Computed values

1. sinoite (disilicon dinitride oxide), (Al_{Si}–B_{Si}) defect complex, charge 0, spin 1, about C1 symmetry, nucleus: Si with 1 O at 1.62 Å and 3 N at 1.66 to 1.82 Å, 3.23 Å from the atom with the most spin: r2SCAN on HSE06 geometries Voronoi spin population of the atom -0.012 electrons